Simulation summary

1. Al2O3(0001) (α phase, clean surface), ordered monolayer of the phosphonic acid C12H11O3P (R-PO(OH)2 → RPO3H* + H*, R = biphenyl-4-yl, H* on a surface anion), grafting density 3.41 molecules/nm², 2 per simulation cell: optB88-vdW on rev-vdW-DF2 geometries (remark: this kind of calculation missed its lab check; such changes were mostly too negative; protons moved, so the layer isn't quite the equation's product; includes a rearrangement of the surface) ΔΦ (vacuum level shift, no band bending) -1.21 eV
2. adsorbate-free Mo(110) surface, ordered monolayer of the phosphonic acid C6H7O3P (R-PO(OH)2 → RPO3H* + ½ H2, R = phenyl), grafting density 4.77 molecules/nm², 2 per simulation cell: BEEF-vdW on rev-vdW-DF2 geometries (remark: this kind of calculation missed its lab check; such changes were mostly too negative) work function difference (coated minus uncoated) -2.58 eV
3. adsorbate-free Cu(100) surface, ordered monolayer of the alkyne C6H10 (R-C≡CH → RCC* + ½ H2, R = butyl), grafting density 5.26 molecules/nm², 2 per simulation cell: BEEF-vdW on rev-vdW-DF2 geometries (remark: this kind of calculation missed its lab check; such changes were mostly too negative) work function difference (coated minus uncoated) -1.82 eV
4. β-Si3N4(0001) with OH at 6.0 × 10¹⁴ cm⁻² and NH at 6.0 × 10¹⁴ cm⁻², ordered monolayer of the silanetriol C11H26O3Si (O-H* + R-Si(OH)3 → O-Si(OH)2R* + H2O, R = undecyl), grafting density 2 molecules/nm², 1 per simulation cell: optB88-vdW on rev-vdW-DF2 geometries (remark: this kind of calculation missed its lab check; such changes were mostly too negative; the silanes aren't cross-linked) ΔΦ (vacuum level shift, no band bending) -0.26 eV